First-principles data

HSE06 predicts that an O vacancy with 2 N in place of 2 O beside it near the interface of amorphous SiO2 on amorphous InGaZnO4 (model 2) (6.6 Å into the amorphous InGaZnO4 from interface 1) (remark: one site in one model; a nearby site is lower; a lower state of another sort isn't counted; a lower structure may be missing; includes a wider rearrangement of the stack; an unsure charge correction; not checked against measurements) has a passivation reaction energy (negative if exothermic) exchanging atoms with N2 molecules and O2 molecules (Fermi level at mid-gap of amorphous InGaZnO4) of 3.44 eV.
HISS predicts that an O vacancy with 2 N in place of 2 O beside it near the interface of amorphous HfO2 on amorphous InGaZn4O7 (distance from interface 1 into the amorphous HfO2: 0.2 Å) (remark: one site in one model; the defect moves or rebonds away from this site; a lower structure may be missing; not checked against measurements) has a passivation reaction energy (negative if exothermic) exchanging atoms with N2 molecules and O2 molecules (Fermi level at mid-gap of amorphous InGaZn4O7) of 5.56 eV.
HSE06 predicts that an O vacancy with 2 N in place of 2 O beside it near the interface of amorphous HfO2 on amorphous In2O3 (distance from interface 1 into the amorphous HfO2: 0.0 Å) (remark: one site in one model; a lower structure may be missing; includes a wider rearrangement of the stack; an unsure charge correction; not checked against measurements) has a passivation reaction energy (negative if exothermic) exchanging atoms with N2 molecules and O2 molecules (Fermi level at mid-gap of amorphous In2O3) of 5.72 eV.